DFT results

| Crystal | Case | Theory | Remark | Result |
|---|---|---|---|---|
| non-crystalline InGaZnO₄ formed by cooling at 270 kelvin per picosecond | O atom (bonded to 2 In and 1 Ga; to 3 In and 1 Ga without the defect; 3.72 Å from the defect) at an O vacancy holding two H (charge +2; as one H on metal and a hydroxyl; the missing O was bonded to 1 In, 1 Ga and 2 Zn; nearest metals Ga at 1.8 Å, Zn at 2.1 Å, In at 2.3 Å, Zn at 2.5 Å and Zn at 3.3 Å) | r²SCAN | such values missed their lab check; a learned potential made the glass | C_Q (e²qQ/h) of ¹⁷O 4.16 MHz; electric-field-gradient (EFG) asymmetry η 0.52 |
| α-cristobalite SiO2(101) with 4.9 single silanols per nm² | band of the antisymmetric C-H stretch of CH3 bonded to N (the higher in wavenumber of 2 such; one mode per cell) at the reacting site after the step O-Hf(C5H5)(NMe2)2* → O-HfH(C5H5)(NMe2)* + MeN=CH2 (earlier: HfCp(NMe2)3 binds at O-H and loses NMe2 as HNMe2), 1.6 nm² cell | GGA-PBEsol | the product may have lower forms | mean bond distance of the stretching bonds 1.101 Å |